Computed values

Task: estimate the ωB97M-V/SMD//B3LYP-D4 result for the B-O bond-breaking reaction in wet etching of borosilicate glass (modeled as a B(OH)2-OSi(OH)3 cluster) by aqueous HF (3 further explicit waters, etchant at 1 mol/L, an alternative to the lowest path found, associative path) (remark: this method missed its lab check).
Answer: activation free energy at 25 °C (largest rise from the reactants or any earlier minimum) 50.6 kJ mol⁻¹

Task: estimate the r²SCAN result for an In atom (neighbours O at 2.09, 2.18, 2.24, 2.26 and 2.33 Å; H at 1.87 Å; nearest metal In at 3.06 Å; 1.87 Å from the defect) at an O vacancy holding two H (charge 0; as two H on metals; the missing O was bonded to 3 In; nearest metals In at 2.0 Å, In at 2.4 Å, In at 2.5 Å, In at 2.6 Å and In at 3.1 Å) in In-Ga-Zn oxide (amorphous, 5:1:6 metal atomic ratio) (remark: not checked against measurements; a learned potential made the glass; includes a lasting rearrangement of the glass; with the core hole its sign may differ).
Answer: initial-state In 1s core-level binding energy shift relative to the In average in the defect-free film 0.25 eV and initial-state indium 1s core-electron binding energy minus that of the same atom without the defect 0.30 eV

Q: What does HSE06 give for interstitial O in C in Fd-3m (with the pure elements as reservoirs) (remark: a lower state may be missing; not checked against measurements)?
A: The ΔH_f (E_F = E_VBM + E_g/2) is 7.23 eV, the most stable charge state with the Fermi level at midgap is 0.00 e and the charge-state 0 formation energy (E_F at the VB maximum) is 7.23 eV.

Q: What does r2SCAN-D4/SMD//B3LYP-D4 give for the cleavage of the Si–N bond by aqueous HF2⁻ in the Si(CH3)(OH)2-NHSiH3 cluster model of SiCN (3 further explicit waters, etchant at 1 mol/L, associative path) (remark: this method missed its lab check; ωB97M-V's Si-N barriers are far below those from measured etch rates)?
A: The activation free energy at 25 °C (largest rise from the reactants or any earlier minimum) is 56.8 kJ mol⁻¹ and the log10 of the per-bond transition state theory rate in s⁻¹ at 25 °C in 1 M etchant is 2.8.

Q: What does ωB97X-D3(BJ) give for gaseous Ta(NtBu)(OH)3 (name: (tert-butylimido)trihydroxotantalum)?
A: The Ta–N separation is 1.762 Å, the central atom–ligand distance d(Ta–O) is 1.922 Å, the N–Ta–O interatomic angle is 109 degrees, the smallest O–Ta–O bond angle is 109 degrees and the max. bond angle O-Ta-O is 110 degrees.

Q: What does binary-encounter-Bethe (BEB) theory on Hartree-Fock orbitals with an ωB97M-V threshold give for gaseous FeCp(CO) (name: carbonyl(cyclopentadienyl)iron) (remark: not checked against measurements; Hartree-Fock's electronic state may differ from DFT's)?
A: The Maxwellian electron-impact ionization rate coefficient at T_e = 2 eV is 6.8e-16 m³/s, the Maxwellian electron-impact ionization rate coefficient at T_e = 3 eV is 4.1e-15 m³/s, the Maxwellian electron-impact ionization rate coefficient at T_e = 5 eV is 2.2e-14 m³/s and the Maxwellian electron-impact ionization rate coefficient at T_e = 10 eV is 1.1e-13 m³/s.

Q: What does transition-state theory on HSE06-D3(BJ)//r2SCAN+rVV10 give for the etch step (*Ge)2(*GeH)GeF + HCl(g) → (*Ge)2GeClF + *GeH2 (HCl breaking the Ge-Ge dimer bond) on dimerized Ge(100)-(2×1) with one terminal Ge-H bond per dimer atom (1.28 nm² cell) (remark: r2SCAN+rVV10 missed its lab check on barriers)?
A: The log10 of the elementary-step rate per free surface site in s⁻¹ from the gas at p = 1 Torr and T = 25 °C is -15.6, the log10 of the elementary-step rate per free surface site in s⁻¹ from the gas at p = 1 Torr and T = 250 °C is -7.4, the log10 of the elementary-step rate per free surface site in s⁻¹ from the gas at p = 1 Torr and T = 600 °C is -2.9, the log10 of the forward rate constant (s⁻¹) at 25 °C, starting from the adsorbed reactant is -11.7, the log10 of the forward rate constant (s⁻¹) at 250 °C, starting from the adsorbed reactant is -1.3 and the log10 of the forward rate constant (s⁻¹) at 600 °C, starting from the adsorbed reactant is 4.3.

Task: estimate the LDA result for (Sc + Sb)-doped rutile TiO2 (8-f.u. cell, Ti sites substituted with 2 Sc and 2 Sb) (lowest arrangement found, stress-free, space group C2/m, the ideal rutile cell's axes a ≤ b, single domain at 0 K and fixed strain) (remark: the same calculation in r2SCAN+rVV10 missed its lab check; undoped rutile TiO2 comes out much too soft).
Answer: isotropic average of the static dielectric tensor 41.2, static κ along the a axis 45.7, static dielectric tensor component ε_bb 45.7 and static dielectric tensor component ε_cc 32.1

Q: What does r2SCAN-D4//ωB97X-D3(BJ) give for the gas-phase ion-pair formation e⁻ + B(OiPr)3 → B(OiPr)2⁺ + OiPr⁻ + e⁻ (remark: not checked against measurements)?
A: The thermochemical threshold at 0 K is 9.43 eV.

Q: What does scalar-relativistic ωB97M-V give for a single gas-phase pair of neutral Cu and Mo atoms (lowest electronic state found, relative to the separate atoms) (remark: not checked against measurements)?
A: The interaction energy at a separation of 1.3 Å is 29.67 eV, the interaction energy at a separation of 1.4 Å is 19.01 eV, the interaction energy at a separation of 1.5 Å is 11.94 eV, the interaction energy at a separation of 1.6 Å is 7.280 eV, the interaction energy at a separation of 1.8 Å is 2.136 eV and the interaction energy at a separation of 2 Å is -0.160 eV.

Q: What does r²SCAN give for interstitial H (charge 0; as H on metal; nearest metals Zn at 1.8 Å, Ga at 2.6 Å, Ga at 2.7 Å, Ga at 2.9 Å and Zn at 3.1 Å) in amorphous In-Ga-Zn oxide (In:Ga:Zn = 2:3:1) (remark: not checked against measurements; a learned potential made the glass; this form is never the stable one in HSE06)?
A: The In, Ga and H hyperfine-induced ESR width (SD of the full spectrum about its centre) is 18.7 mT, the rms EPR linewidth ΔB_rms (whole pattern, In, Ga and H hyperfine structure, top-contributing nucleus left out) is 2.4 mT and the participation ratio P of the spin distribution (~170-atom cell, whole cell = 1) is 0.029.

Task: estimate the r2SCAN+rVV10//rev-vdW-DF2 result for OSiO/Ir(211) (remark: the same calculation in rev-vdW-DF2 missed its lab check).
Answer: E_form (ref. H2O(g), SiH4(g), H2(g)) -3.07 eV

Q: What does PBEsol give for charge-compensated Y/Ge co-doped polar orthorhombic ZrO2 (Pca2_1) with Y on 6.25% and Ge on 3.12% of cation sites and vacancies on 1.56% of O sites (stress-free, one quasi-random Zr29Y2GeO63 cell)?
A: The one third of the trace of the static dielectric tensor at fixed strain is 28.2, the static dielectric constant along the long a axis at fixed strain is 22.7, the ε_b at fixed strain (static) is 29.0 and the static dielectric constant along the polar c axis at fixed strain is 32.8.

Task: estimate the PBEsol ΔSCF on r2SCAN+rVV10 geometries result for a Mo atom (in F6Mo; bonded to 6 F, and to N and Ta of the surface) of reacted MoF6 (split into F5Mo (on N and Ta) and F (on Ta)) on clean, distorted cubic TaN(100) surface (coverage 0.65 per nm²) (remark: its lab check passed, but had no case like this; the thin slab distorts; the surface is metastable, as it has a lower form; the slab is probably too thin, so it may be 0.4 eV off; its calibration, in a metal, may not carry over; other products may be lower; less sure for a transition metal in a compound).
Answer: Mo 3d5/2 core-level binding energy (CLBE, Fermi-level reference, aligned to one measured peak) 229.66 eV

Q: What does r2SCAN+rVV10 give for a surface Rh atom (bonded to 9 Rh, and to Ru of the adsorbate; level with the adsorbate-free surface's top heavy atom) beside intact adsorbed RuO4 on adsorbate-free Rh(111) (coverage 1.01 per nm²) (remark: partly dissociated, with a bond stretched by over 18%; at best metastable, as a reacted form is lower)?
A: The shortest Rh–Rh bond is 2.58 Å, the largest bonded Rh–Rh distance is 2.91 Å and the length of the Rh-Ru bond to the adsorbed species is 2.40 Å.

Q: What does r2SCAN-D4/SMD//B3LYP-D4 with no outer waters and a literature proton hydration energy give for the aqueous-phase ligand substitution step [Hf(OH)6]²⁻ + H⁺ + Cl⁻ ⇄ [HfCl(OH)5]²⁻ + H2O (remark: not checked against measurements, and ωB97M-V/SMD's mean absolute error on binding constants is 8.1 log units)?
A: The common logarithm of the reaction equilibrium constant at 25 °C is 15.5.